Calculations on the aqueous equilibrium [Ga(NH3)3(H2O)3]³⁺ + NH3 ⇌ [Ga(NH3)4(H2O)2]³⁺ + H2O with PBE0-D3(BJ)/SMD//B3LYP-D4 with 12 explicit outer waters (remark: the same calculation in ωB97M-V/SMD missed its lab check; the method's mean absolute error on like measurements is 2.2 log units) yield a binding constant expressed as log10 K at 25 °C of 2.6.
Calculations on the aqueous equilibrium [In(H2O)6]³⁺ + H2PO2⁻ ⇌ [In(H2PO2)(H2O)5]²⁺ + H2O (ligand, in any protonation state: hypophosphite) with r2SCAN-D4/SMD//B3LYP-D4 with no outer waters (remark: the same calculation in ωB97M-V/SMD missed its lab check; the method's mean absolute error on like measurements is 8.8 log units) yield a binding constant expressed as log10 K at 25 °C of 11.6.
With PBE0-D3(BJ)/SMD//B3LYP-D4 with 12 explicit outer waters, we obtain for the aqueous equilibrium [CoCl3(H2O)3]⁻ + Cl⁻ ⇌ [CoCl4]²⁻ + 3 H2O (remark: the same calculation in ωB97M-V/SMD missed its lab check; the method's mean absolute error on like measurements is 2.2 log units) a binding constant expressed as log10 K at 25 °C of 0.0.
Calculations on the aqueous equilibrium [ZrF2(H2O)6]²⁺ + F⁻ ⇌ [ZrF3(H2O)5]⁺ + H2O with ωB97M-V/C-PCM//B3LYP-D4 with no outer waters (remark: the same calculation in ωB97M-V/SMD missed its lab check) yield a binding constant expressed as log10 K at 25 °C of 25.1.